Relaxed structures from a DFT study of Si on C's site at the Si core of the basal 90° Shockley partial in SiC (P63mc)

They can include metastable forms and reference structures, such as a clean host or a free molecule. Learned potentials proposed many of the starting structures, and made any amorphous part.

The defect in the dipole's cell (C447Si449, charge +1, net moment 1 μB), relaxed in r2SCAN:
896
Lattice="19.5527 -20.1928 -1.5565 17.7566 20.1928 1.5522 0 0 12.3107" pbc="T T T"
Si 8.977 -2.383 -0.185
C 8.892 -5.497 -0.065
C 17.566 -17.969 -0.011
Si 19.363 -17.344 -0.007
C 19.447 -15.452 -0.009
Si 15.934 -14.795 -0.009
Si 21.238 -14.827 -0.01
C 15.966 -12.906 -0.011
C 21.279 -12.924 -0.012
Si 14.204 -12.271 -0.014
Si 19.509 -12.29 -0.012
Si 24.851 -12.317 -0.019
C 14.204 -10.399 -0.015
C 19.52 -10.398 -0.011
C 24.865 -10.405 -0.014
Si 12.43 -9.783 -0.019
Si 17.742 -9.766 -0.012
Si 23.083 -9.763 -0.012
Si 28.434 -9.778 -0.018
C 12.414 -7.911 -0.022
C 17.723 -7.873 -0.01
C 23.077 -7.851 -0.008
C 28.447 -7.85 -0.013
Si 8.885 -7.344 -0.039
Si 14.174 -7.279 -0.013
Si 19.492 -7.243 -0.008
Si 24.86 -7.214 -0.009
Si 30.245 -7.241 -0.01
C 14.134 -5.403 -0.008
C 19.441 -5.351 -0.004
C 24.835 -5.301 -0.004
C 30.281 -5.335 -0.006
Si 10.647 -4.882 -0.02
Si 5.41 -4.807 -0.022
Si 15.879 -4.747 -0.004
Si 21.205 -4.71 -0.004
Si 26.626 -4.657 0.023
Si 32.097 -4.716 -0.005
C 10.656 -3.053 -0.008
C 5.492 -2.922 -0.018
C 15.78 -2.856 0.005
C 21.089 -2.813 0
C 32.185 -2.81 -0.003
Si 13.993 -2.253 0.006
Si 3.791 -2.236 0.012
Si 19.266 -2.198 0.003
Si 30.407 -2.161 -0.009
Si 24.677 -2.125 0.004
C 13.789 -0.366 0.031
C 19.046 -0.313 0.014
C 30.673 -0.256 -0.017
C 35.995 -0.307 0.005
C 26.596 -2.718 0.053
C 4.055 -0.345 0.074
Si 5.932 0.244 0.125
Si 11.993 0.228 0.073
Si 27.172 0.647 0.552
Si 9.407 0.205 1.203
C 8.074 -3.023 1.362
C 8.967 2.094 1.414
C 20.226 -17.981 1.535
Si 22.036 -17.364 1.538
C 22.114 -15.468 1.53
C 16.801 -15.434 1.528
Si 23.916 -14.855 1.523
Si 18.581 -14.809 1.529
C 13.323 -12.877 1.526
C 18.62 -12.913 1.528
C 23.95 -12.943 1.522
Si 16.856 -12.28 1.526
Si 22.176 -12.299 1.526
C 11.55 -10.399 1.521
C 16.86 -10.397 1.526
C 22.19 -10.398 1.528
C 27.54 -10.419 1.522
Si 9.774 -9.793 1.516
Si 15.085 -9.772 1.524
Si 20.408 -9.764 1.528
Si 25.761 -9.765 1.525
C 9.767 -7.932 1.507
C 15.066 -7.89 1.524
C 20.394 -7.862 1.53
C 25.765 -7.842 1.529
Si 11.532 -7.317 1.523
Si 16.827 -7.255 1.529
Si 22.171 -7.229 1.531
Si 27.555 -7.21 1.53
C 11.512 -5.459 1.528
C 6.258 -5.449 1.515
C 16.778 -5.37 1.534
C 22.127 -5.33 1.534
C 27.566 -5.29 1.538
Si 8.031 -4.87 1.456
Si 13.246 -4.784 1.53
Si 18.532 -4.726 1.536
Si 23.9 -4.68 1.533
Si 29.394 -4.682 1.534
C 2.89 -2.869 1.543
C 13.172 -2.894 1.544
C 18.42 -2.832 1.544
C 23.795 -2.776 1.531
C 29.465 -2.777 1.54
Si 6.374 -2.355 1.527
Si 11.399 -2.309 1.527
Si 16.614 -2.216 1.548
Si 21.949 -2.175 1.537
Si 33.125 -2.186 1.541
C 21.703 -0.289 1.54
C 33.343 -0.288 1.534
Si 19.895 0.332 1.546
Si 35.154 0.333 1.541
Si 25.054 0.564 1.464
C 19.723 2.223 1.544
C 24.891 2.418 1.547
Si 5.179 2.795 1.546
Si 10.752 2.754 1.517
Si 16.152 2.821 1.549
Si 21.46 2.875 1.542
Si 31.854 2.894 1.547
C 5.245 4.694 1.536
C 10.687 4.655 1.532
C 16.067 4.711 1.544
C 21.393 4.758 1.54
C 31.914 4.779 1.543
Si 7.053 5.302 1.509
Si 12.469 5.31 1.54
Si 17.835 5.357 1.543
Si 23.137 5.426 1.543
Si 28.421 5.48 1.541
C 7.075 7.223 1.526
C 12.444 7.219 1.541
C 17.798 7.251 1.542
C 23.115 7.3 1.538
C 28.423 7.338 1.537
Si 10.654 7.843 1.538
Si 16.012 7.867 1.542
Si 21.337 7.898 1.539
Si 26.648 7.934 1.535
C 10.66 9.76 1.542
C 16.008 9.761 1.543
C 21.327 9.773 1.539
C 26.643 9.79 1.53
Si 14.231 10.394 1.544
Si 19.556 10.4 1.542
Si 24.866 10.397 1.534
C 14.254 12.301 1.547
C 19.573 12.29 1.544
C 24.867 12.261 1.532
Si 16.043 12.925 1.547
Si 21.347 12.905 1.541
C 21.391 14.785 1.543
Si 27.672 -2.116 1.57
C 11.158 -0.42 1.594
C 1.343 -0.318 1.554
C 16.397 -0.331 1.569
Si 3.151 0.302 1.57
Si 14.572 0.284 1.589
Si 29.958 0.391 1.567
C 3.348 2.193 1.553
C 14.383 2.176 1.553
C 30.078 2.286 1.553
Si 26.627 3.068 1.583
C 26.648 4.899 1.559
C 16.099 14.82 1.551
Si 17.895 15.449 1.551
C 18.004 17.346 1.559
Si 16.256 17.99 1.558
C 28.208 -0.258 1.733
C 6.745 -0.52 1.76
C 8.277 -0.525 2.473
Si 8.81 -2.354 2.906
Si 8.884 -7.33 3.042
C 8.881 -5.472 3.019
Si 10.621 -4.826 3.049
C 26.576 -2.705 3.037
Si 24.684 -2.115 3.047
C 24.38 -0.226 3.035
Si 7.94 2.716 2.973
C 7.952 4.638 3.027
C 17.574 -17.966 3.07
Si 19.365 -17.341 3.073
C 19.448 -15.449 3.069
Si 15.95 -14.778 3.067
Si 21.238 -14.824 3.068
C 15.975 -12.895 3.066
C 21.279 -12.922 3.065
Si 14.209 -12.269 3.065
Si 19.509 -12.289 3.067
Si 24.853 -12.318 3.058
C 14.207 -10.399 3.064
C 19.52 -10.396 3.067
C 24.866 -10.405 3.064
Si 12.433 -9.786 3.06
Si 17.742 -9.766 3.067
Si 23.084 -9.762 3.066
Si 28.435 -9.775 3.063
C 12.42 -7.92 3.057
C 17.723 -7.873 3.068
C 23.079 -7.848 3.069
C 28.447 -7.846 3.07
Si 14.176 -7.28 3.062
Si 19.493 -7.242 3.07
Si 24.861 -7.208 3.068
Si 30.241 -7.223 3.076
C 14.137 -5.404 3.065
C 19.443 -5.35 3.074
C 24.836 -5.292 3.069
C 30.27 -5.301 3.086
Si 5.411 -4.812 3.064
Si 15.878 -4.745 3.073
Si 21.207 -4.707 3.075
Si 32.094 -4.707 3.078
Si 26.627 -4.64 3.058
C 5.497 -2.936 3.074
C 10.578 -2.933 3.057
C 15.775 -2.853 3.083
C 21.097 -2.81 3.08
C 32.184 -2.806 3.088
Si 3.786 -2.246 3.082
Si 13.983 -2.247 3.088
Si 19.274 -2.199 3.082
Si 30.414 -2.118 3.09
C 13.702 -0.366 3.144
C 3.97 -0.348 3.114
C 19.07 -0.313 3.089
C 36.007 -0.305 3.082
C 30.774 -0.24 3.102
Si 5.764 0.241 3.149
Si 0.506 0.32 3.097
Si 17.256 0.312 3.095
Si 22.548 0.367 3.066
Si 32.549 0.361 3.094
C 6.065 2.13 3.069
C 11.663 2.118 3.088
C 17.073 2.204 3.086
C 22.345 2.255 3.084
C 32.705 2.254 3.082
C 27.513 2.409 3.099
Si 13.453 2.78 3.092
Si 18.823 2.845 3.082
Si 34.483 2.869 3.081
Si 24.05 2.957 3.097
Si 29.28 3.005 3.083
C 13.377 4.677 3.082
C 18.74 4.731 3.08
C 24.02 4.824 3.091
C 29.294 4.858 3.074
Si 9.757 5.272 3.066
Si 15.156 5.332 3.083
Si 20.495 5.381 3.079
Si 31.068 5.443 3.08
Si 25.765 5.489 3.088
C 9.757 7.2 3.075
C 15.123 7.235 3.082
C 20.461 7.268 3.078
C 25.761 7.343 3.078
Si 7.976 7.853 3.069
Si 13.334 7.852 3.082
Si 18.68 7.881 3.08
Si 23.985 7.927 3.077
Si 29.31 7.934 3.076
C 13.335 9.757 3.083
C 18.672 9.767 3.08
C 23.98 9.787 3.074
Si 11.557 10.402 3.084
Si 16.899 10.397 3.082
Si 22.208 10.402 3.078
C 11.576 12.322 3.091
C 16.921 12.295 3.085
C 22.217 12.279 3.079
Si 13.372 12.937 3.088
Si 18.701 12.919 3.084
Si 23.99 12.878 3.071
C 13.421 14.838 3.093
C 18.756 14.808 3.087
Si 20.541 15.431 3.085
Si 15.229 15.46 3.092
C 15.333 17.36 3.097
Si 18.913 17.979 3.098
Si 11.822 0.219 3.19
Si 27.816 0.59 3.315
Si 8.34 0.214 4.295
C 8.059 -3.002 4.496
C 8.794 2.08 4.504
C 20.223 -17.98 4.613
Si 22.032 -17.361 4.615
C 22.113 -15.466 4.606
C 16.802 -15.434 4.607
Si 23.915 -14.853 4.598
Si 18.581 -14.809 4.609
C 13.323 -12.878 4.603
C 18.62 -12.913 4.607
C 23.95 -12.942 4.598
Si 16.855 -12.28 4.607
Si 22.176 -12.299 4.603
C 11.55 -10.4 4.599
C 16.859 -10.397 4.607
C 22.19 -10.397 4.605
C 27.539 -10.419 4.598
Si 9.774 -9.794 4.592
Si 15.085 -9.771 4.604
Si 20.409 -9.762 4.606
Si 25.761 -9.763 4.602
C 9.768 -7.934 4.581
C 15.065 -7.888 4.604
C 20.397 -7.86 4.608
C 25.764 -7.837 4.606
Si 11.531 -7.315 4.587
Si 16.827 -7.255 4.607
Si 22.174 -7.225 4.609
Si 27.55 -7.195 4.606
C 6.259 -5.455 4.597
C 11.511 -5.453 4.582
C 16.777 -5.37 4.611
C 22.134 -5.322 4.612
C 27.543 -5.257 4.609
Si 8.023 -4.862 4.555
Si 13.252 -4.795 4.604
Si 18.531 -4.726 4.613
Si 23.912 -4.667 4.611
Si 29.347 -4.62 4.61
C 2.893 -2.863 4.623
C 13.185 -2.916 4.616
C 18.42 -2.833 4.619
C 23.829 -2.752 4.615
C 29.346 -2.631 4.614
Si 11.418 -2.362 4.628
Si 6.378 -2.296 4.61
Si 16.617 -2.217 4.621
Si 21.967 -2.172 4.617
Si 33.142 -2.182 4.616
Si 27.388 -2.09 4.614
C 1.355 -0.317 4.649
C 16.412 -0.332 4.629
C 21.741 -0.287 4.62
C 26.848 -0.252 4.615
C 33.385 -0.289 4.619
Si 14.598 0.286 4.643
Si 19.912 0.332 4.624
Si 35.171 0.335 4.623
Si 25.124 0.418 4.617
Si 29.955 0.563 4.619
C 3.362 2.188 4.638
C 14.399 2.179 4.625
C 19.721 2.222 4.622
C 24.95 2.311 4.617
C 30.143 2.414 4.618
Si 10.682 2.681 4.6
Si 5.198 2.78 4.63
Si 16.161 2.824 4.624
Si 21.455 2.873 4.62
Si 31.898 2.944 4.619
Si 26.648 3.025 4.617
C 10.654 4.615 4.611
C 5.251 4.684 4.617
C 16.072 4.712 4.62
C 21.388 4.758 4.618
C 31.939 4.814 4.618
C 26.651 4.873 4.616
Si 7.06 5.289 4.588
Si 12.451 5.29 4.617
Si 17.838 5.358 4.619
Si 23.127 5.437 4.617
Si 28.421 5.474 4.616
C 7.077 7.215 4.604
C 12.436 7.209 4.618
C 17.799 7.252 4.619
C 23.109 7.308 4.615
C 28.422 7.335 4.614
Si 10.652 7.844 4.615
Si 16.013 7.867 4.619
Si 21.333 7.902 4.617
Si 26.648 7.942 4.612
C 10.659 9.76 4.619
C 16.009 9.762 4.621
C 21.325 9.776 4.617
C 26.644 9.795 4.608
Si 14.232 10.396 4.621
Si 19.555 10.401 4.62
Si 24.867 10.401 4.611
C 14.257 12.302 4.624
C 19.571 12.29 4.622
C 24.868 12.267 4.609
Si 16.045 12.925 4.624
Si 21.346 12.905 4.619
C 16.101 14.82 4.628
C 21.39 14.784 4.622
Si 17.897 15.45 4.628
C 18.009 17.347 4.636
Si 16.261 17.991 4.636
C 6.594 -0.401 4.69
Si 3.177 0.298 4.672
C 11.027 -0.533 4.838
C 9.485 -0.553 5.514
Si 27.819 0.59 5.914
Si 8.976 -2.383 5.971
C 19.447 -15.452 6.149
Si 15.934 -14.795 6.144
Si 21.238 -14.827 6.147
C 15.966 -12.906 6.144
C 21.279 -12.924 6.144
Si 14.204 -12.271 6.143
Si 19.509 -12.29 6.145
Si 24.851 -12.317 6.136
C 14.204 -10.399 6.142
C 19.52 -10.397 6.145
C 24.865 -10.404 6.14
Si 12.43 -9.783 6.138
Si 17.743 -9.766 6.145
Si 23.084 -9.761 6.144
Si 28.435 -9.775 6.136
C 12.414 -7.911 6.134
C 17.723 -7.873 6.146
C 23.079 -7.848 6.147
C 28.447 -7.846 6.139
Si 8.885 -7.344 6.117
Si 14.174 -7.279 6.143
Si 19.493 -7.242 6.148
Si 24.861 -7.208 6.146
Si 30.241 -7.223 6.136
C 8.892 -5.497 6.091
C 14.134 -5.403 6.147
C 30.27 -5.301 6.133
Si 10.647 -4.882 6.136
Si 5.41 -4.807 6.134
Si 32.094 -4.707 6.144
C 10.655 -3.053 6.148
C 5.492 -2.922 6.138
C 32.184 -2.805 6.142
Si 30.414 -2.118 6.139
C 30.776 -0.24 6.134
Si 32.55 0.361 6.146
C 11.69 2.119 6.143
C 27.513 2.408 6.134
Si 7.951 2.72 6.092
Si 24.05 2.957 6.138
C 7.955 4.641 6.126
C 24.02 4.824 6.142
Si 9.757 5.276 6.145
Si 25.765 5.489 6.143
C 25.761 7.343 6.148
Si 7.976 7.853 6.146
C 17.566 -17.969 6.153
Si 19.363 -17.344 6.154
C 19.443 -5.35 6.151
C 24.836 -5.292 6.152
Si 15.879 -4.747 6.151
Si 21.207 -4.707 6.15
Si 26.627 -4.64 6.162
C 15.779 -2.856 6.16
C 21.097 -2.81 6.153
C 26.576 -2.705 6.19
Si 13.992 -2.253 6.161
Si 3.791 -2.236 6.168
Si 19.272 -2.199 6.157
Si 24.685 -2.115 6.183
C 13.788 -0.366 6.185
C 4.053 -0.344 6.23
C 19.063 -0.313 6.161
C 36 -0.305 6.168
C 24.382 -0.226 6.199
Si 11.993 0.228 6.228
Si 0.494 0.322 6.178
Si 17.244 0.311 6.171
Si 22.549 0.367 6.172
C 6.096 2.14 6.186
C 17.069 2.203 6.165
C 22.346 2.255 6.155
C 32.705 2.253 6.157
Si 13.465 2.792 6.155
Si 18.821 2.844 6.162
Si 34.484 2.869 6.162
Si 29.279 3.005 6.151
C 13.382 4.684 6.157
C 18.739 4.731 6.159
C 29.293 4.858 6.159
Si 15.159 5.336 6.157
Si 20.494 5.38 6.157
Si 31.068 5.443 6.155
C 9.757 7.202 6.152
C 15.124 7.236 6.158
C 20.461 7.268 6.156
Si 13.334 7.852 6.156
Si 18.68 7.881 6.158
Si 23.986 7.927 6.151
Si 29.31 7.934 6.154
C 13.336 9.757 6.158
C 18.672 9.767 6.159
C 23.98 9.787 6.151
Si 11.558 10.402 6.158
Si 16.899 10.397 6.16
Si 22.208 10.402 6.155
C 11.58 12.32 6.162
C 16.921 12.295 6.163
C 22.217 12.279 6.156
Si 13.375 12.937 6.163
Si 18.701 12.92 6.162
Si 23.991 12.875 6.151
C 13.425 14.837 6.167
C 18.756 14.81 6.166
Si 20.542 15.433 6.164
Si 15.233 15.459 6.168
C 15.343 17.357 6.173
Si 18.915 17.98 6.179
Si 5.931 0.244 6.28
Si 9.407 0.205 7.358
C 8.074 -3.023 7.518
C 28.207 -0.258 7.499
Si 8.031 -4.871 7.612
C 8.967 2.094 7.569
C 20.224 -17.983 7.694
Si 22.035 -17.364 7.695
C 22.114 -15.469 7.687
C 16.791 -15.44 7.685
Si 23.916 -14.855 7.678
Si 18.575 -14.813 7.685
C 13.319 -12.888 7.68
C 18.617 -12.916 7.683
C 23.95 -12.944 7.677
Si 16.852 -12.285 7.683
Si 22.175 -12.3 7.681
C 11.55 -10.403 7.678
C 16.858 -10.4 7.683
C 22.19 -10.398 7.682
C 27.54 -10.419 7.675
Si 9.774 -9.796 7.672
Si 15.085 -9.774 7.681
Si 20.409 -9.764 7.684
Si 25.761 -9.765 7.679
C 9.767 -7.934 7.663
C 15.066 -7.891 7.68
C 20.394 -7.863 7.686
C 25.765 -7.842 7.683
Si 11.532 -7.318 7.679
Si 16.827 -7.256 7.685
Si 22.171 -7.229 7.686
Si 27.555 -7.21 7.681
C 11.512 -5.459 7.684
C 6.258 -5.45 7.67
C 16.778 -5.37 7.689
C 22.127 -5.33 7.689
C 27.566 -5.29 7.681
Si 13.245 -4.784 7.685
Si 18.531 -4.726 7.69
Si 23.901 -4.68 7.69
Si 29.394 -4.682 7.687
C 2.89 -2.869 7.699
C 13.171 -2.894 7.699
C 18.419 -2.832 7.695
C 23.795 -2.776 7.698
C 29.465 -2.777 7.688
Si 6.374 -2.355 7.682
Si 11.399 -2.309 7.683
Si 16.614 -2.216 7.701
Si 21.949 -2.175 7.696
Si 33.125 -2.185 7.691
Si 27.672 -2.116 7.657
C 11.158 -0.42 7.749
C 1.343 -0.318 7.714
C 16.396 -0.331 7.718
C 21.703 -0.289 7.697
C 33.344 -0.288 7.707
Si 3.151 0.302 7.727
Si 14.572 0.284 7.741
Si 19.895 0.332 7.699
Si 35.154 0.333 7.708
Si 29.957 0.391 7.668
C 3.348 2.193 7.71
C 14.383 2.176 7.707
C 19.723 2.223 7.699
C 30.078 2.286 7.682
C 24.891 2.418 7.687
Si 5.179 2.795 7.702
Si 10.752 2.754 7.672
Si 16.152 2.821 7.703
Si 21.461 2.875 7.696
Si 31.854 2.894 7.69
Si 26.627 3.068 7.65
C 5.244 4.694 7.692
C 10.687 4.655 7.687
C 16.067 4.711 7.698
C 21.393 4.758 7.696
C 31.914 4.779 7.694
C 26.648 4.899 7.672
Si 7.053 5.302 7.664
Si 12.468 5.31 7.695
Si 17.835 5.357 7.697
Si 23.137 5.426 7.69
Si 28.421 5.479 7.691
C 7.075 7.223 7.682
C 12.444 7.22 7.696
C 17.798 7.251 7.697
C 23.115 7.299 7.691
C 28.423 7.338 7.693
Si 10.654 7.843 7.692
Si 16.012 7.867 7.698
Si 21.337 7.898 7.694
Si 26.648 7.934 7.69
C 10.659 9.76 7.695
C 16.008 9.761 7.699
C 21.327 9.773 7.694
C 26.643 9.79 7.686
Si 14.231 10.394 7.698
Si 19.556 10.4 7.697
Si 24.866 10.397 7.69
C 14.256 12.301 7.701
C 19.573 12.29 7.7
C 24.867 12.261 7.688
Si 16.044 12.925 7.702
Si 21.347 12.905 7.697
C 16.101 14.819 7.706
C 21.391 14.785 7.699
Si 17.896 15.449 7.706
C 18.007 17.346 7.714
Si 16.26 17.991 7.714
Si 25.054 0.563 7.771
C 6.745 -0.52 7.916
C 8.278 -0.525 8.629
Si 27.172 0.647 8.682
Si 8.81 -2.354 9.062
Si 7.94 2.716 9.128
C 17.558 -17.971 9.225
Si 19.357 -17.345 9.228
C 19.443 -15.452 9.224
Si 15.932 -14.795 9.223
Si 21.235 -14.826 9.223
C 15.966 -12.907 9.222
C 21.277 -12.924 9.22
Si 14.203 -12.277 9.22
Si 19.507 -12.291 9.222
Si 24.853 -12.319 9.213
C 14.205 -10.404 9.219
C 19.519 -10.398 9.222
C 24.866 -10.407 9.218
Si 12.433 -9.788 9.216
Si 17.741 -9.768 9.222
Si 23.084 -9.763 9.221
Si 28.434 -9.777 9.217
C 12.421 -7.921 9.212
C 17.722 -7.875 9.223
C 23.078 -7.851 9.224
C 28.447 -7.85 9.222
Si 8.884 -7.332 9.197
Si 14.176 -7.28 9.218
Si 19.491 -7.243 9.225
Si 24.86 -7.214 9.223
Si 30.245 -7.241 9.221
C 8.881 -5.473 9.174
C 14.137 -5.404 9.22
C 19.441 -5.352 9.229
C 24.835 -5.301 9.225
C 30.281 -5.335 9.225
Si 5.411 -4.813 9.22
Si 10.621 -4.826 9.204
Si 15.878 -4.745 9.228
Si 21.205 -4.71 9.229
Si 26.626 -4.656 9.197
Si 32.097 -4.716 9.227
C 5.497 -2.937 9.229
C 10.578 -2.933 9.213
C 15.775 -2.852 9.237
C 21.09 -2.814 9.233
C 32.184 -2.81 9.233
C 26.596 -2.717 9.174
Si 3.786 -2.246 9.238
Si 13.983 -2.247 9.243
Si 19.268 -2.198 9.235
Si 30.407 -2.161 9.238
Si 24.677 -2.125 9.225
C 19.053 -0.313 9.236
C 36.002 -0.307 9.246
Si 17.248 0.312 9.245
Si 32.503 0.355 9.245
C 6.066 2.13 9.225
C 11.663 2.118 9.243
C 17.07 2.204 9.24
C 32.673 2.245 9.239
C 22.343 2.254 9.241
C 27.481 2.425 9.159
Si 13.453 2.78 9.247
Si 18.821 2.846 9.237
Si 34.465 2.863 9.239
Si 24.045 2.97 9.236
Si 29.244 2.967 9.205
C 7.952 4.638 9.182
C 13.377 4.677 9.236
C 18.74 4.732 9.235
C 24.021 4.828 9.24
C 29.285 4.831 9.225
Si 9.757 5.272 9.221
Si 15.156 5.332 9.238
Si 20.495 5.382 9.234
Si 31.056 5.429 9.231
Si 25.776 5.465 9.233
C 9.757 7.2 9.23
C 15.123 7.234 9.237
C 20.462 7.268 9.233
C 25.767 7.326 9.232
Si 7.977 7.853 9.224
Si 13.334 7.852 9.237
Si 18.681 7.881 9.235
Si 23.99 7.919 9.231
Si 29.309 7.929 9.232
C 13.335 9.757 9.237
C 18.672 9.767 9.236
C 23.983 9.781 9.229
Si 11.557 10.402 9.233
Si 16.899 10.397 9.237
Si 22.21 10.4 9.233
C 11.576 12.322 9.233
C 16.921 12.295 9.24
C 22.218 12.277 9.234
Si 13.372 12.937 9.238
Si 18.701 12.919 9.24
Si 23.991 12.877 9.227
C 13.421 14.838 9.241
C 18.756 14.808 9.243
Si 20.541 15.43 9.241
Si 15.229 15.46 9.244
C 15.333 17.36 9.25
C 13.703 -0.366 9.298
C 3.971 -0.349 9.269
C 30.672 -0.256 9.252
C 24.284 -0.246 9.259
Si 5.765 0.241 9.304
Si 11.822 0.219 9.344
Si 0.504 0.319 9.257
Si 22.491 0.36 9.252
Si 18.913 17.979 9.254
Si 8.34 0.214 10.45
Si 9.774 -9.797 10.747
C 9.768 -7.936 10.735
Si 11.531 -7.316 10.742
C 11.511 -5.453 10.737
Si 8.023 -4.862 10.71
C 8.06 -3.002 10.652
C 8.795 2.08 10.659
Si 7.061 5.288 10.744
C 20.221 -17.981 10.765
Si 22.031 -17.362 10.768
C 22.112 -15.467 10.76
C 16.791 -15.44 10.762
Si 23.915 -14.854 10.753
Si 18.575 -14.813 10.763
C 13.319 -12.888 10.76
C 18.617 -12.917 10.761
C 23.95 -12.943 10.752
Si 16.851 -12.285 10.761
Si 22.175 -12.3 10.758
C 11.55 -10.404 10.753
C 16.858 -10.4 10.76
C 22.19 -10.399 10.76
C 27.539 -10.422 10.753
Si 15.084 -9.773 10.758
Si 20.409 -9.764 10.761
Si 25.761 -9.767 10.757
C 15.065 -7.89 10.758
C 20.395 -7.862 10.763
C 25.763 -7.843 10.762
Si 16.826 -7.256 10.762
Si 22.172 -7.229 10.764
Si 27.549 -7.204 10.761
C 6.259 -5.456 10.752
C 16.776 -5.37 10.766
C 22.13 -5.328 10.767
C 27.549 -5.267 10.765
Si 13.252 -4.795 10.759
Si 18.53 -4.726 10.768
Si 23.909 -4.682 10.767
Si 29.391 -4.697 10.766
C 2.892 -2.864 10.779
C 13.186 -2.916 10.771
C 18.417 -2.833 10.774
C 23.816 -2.776 10.77
C 29.434 -2.785 10.769
Si 11.418 -2.362 10.783
Si 6.378 -2.296 10.765
Si 27.549 -2.324 10.769
Si 16.615 -2.216 10.776
Si 21.947 -2.175 10.772
Si 33.13 -2.19 10.771
C 6.595 -0.401 10.845
C 1.356 -0.318 10.804
C 16.409 -0.331 10.784
C 21.663 -0.294 10.776
C 33.34 -0.294 10.775
Si 27.527 -0.132 10.772
Si 3.178 0.297 10.827
Si 14.597 0.286 10.799
Si 19.873 0.33 10.78
Si 35.149 0.331 10.778
Si 25.051 0.485 10.772
Si 29.885 0.49 10.773
C 3.363 2.187 10.793
C 14.398 2.179 10.78
C 19.715 2.223 10.778
C 24.931 2.341 10.773
C 30.053 2.337 10.773
Si 10.683 2.681 10.756
Si 5.199 2.78 10.785
Si 16.16 2.824 10.779
Si 21.451 2.877 10.775
Si 31.842 2.91 10.774
Si 26.662 2.978 10.772
C 10.654 4.615 10.766
C 5.252 4.684 10.772
C 16.072 4.712 10.776
C 21.389 4.76 10.773
C 26.66 4.837 10.771
C 31.911 4.786 10.774
Si 12.451 5.29 10.772
Si 17.837 5.358 10.775
Si 23.131 5.437 10.772
Si 28.423 5.452 10.771
C 7.078 7.215 10.759
C 12.436 7.208 10.773
C 17.799 7.252 10.774
C 23.111 7.305 10.77
C 28.424 7.32 10.77
Si 10.652 7.844 10.769
Si 16.013 7.867 10.775
Si 21.335 7.901 10.772
Si 26.651 7.929 10.768
C 10.66 9.76 10.772
C 16.009 9.762 10.776
C 21.326 9.775 10.772
C 26.645 9.785 10.763
Si 14.232 10.395 10.776
Si 19.555 10.401 10.775
Si 24.869 10.396 10.767
C 14.255 12.302 10.778
C 19.572 12.289 10.777
C 24.869 12.264 10.764
Si 16.043 12.925 10.779
Si 21.347 12.903 10.774
C 16.099 14.821 10.782
C 21.39 14.783 10.777
Si 17.895 15.449 10.783
C 18.006 17.347 10.791
Si 16.257 17.99 10.791
C 11.028 -0.533 10.993
C 9.486 -0.553 11.669
Si 7.951 2.72 12.247
C 24.284 -0.246 12.286
Si 0.492 0.321 12.329
Si 17.236 0.311 12.331
Si 22.493 0.36 12.297
Si 32.504 0.355 12.305
C 6.096 2.139 12.341
C 11.69 2.119 12.299
C 17.066 2.204 12.322
C 32.673 2.245 12.31
C 22.343 2.254 12.308
Si 13.465 2.792 12.311
Si 18.819 2.845 12.318
Si 34.466 2.863 12.315
Si 24.046 2.97 12.31
Si 29.244 2.967 12.34
C 7.955 4.641 12.282
C 13.382 4.684 12.312
C 18.739 4.731 12.315
C 24.021 4.828 12.304
C 29.285 4.831 12.319
Si 9.758 5.276 12.3
Si 15.159 5.335 12.313
Si 20.494 5.381 12.313
Si 31.056 5.429 12.315
Si 25.776 5.465 12.309
C 9.758 7.202 12.307
C 15.125 7.236 12.313
C 20.461 7.268 12.312
C 25.767 7.326 12.305
Si 7.977 7.852 12.301
Si 13.335 7.851 12.311
Si 18.68 7.881 12.313
Si 23.99 7.919 12.308
Si 29.309 7.929 12.308
C 13.337 9.755 12.313
C 18.672 9.767 12.314
C 23.983 9.782 12.307
Si 11.559 10.397 12.313
Si 16.898 10.397 12.315
Si 22.209 10.399 12.31
C 11.58 12.312 12.317
C 16.92 12.296 12.318
C 22.218 12.277 12.312
Si 13.373 12.934 12.318
Si 18.701 12.92 12.317
Si 23.992 12.874 12.305
C 13.424 14.835 12.322
C 18.755 14.81 12.321
Si 20.541 15.433 12.319
Si 15.23 15.458 12.323
C 15.336 17.358 12.328
Si 18.914 17.979 12.334
C 27.481 2.425 12.385
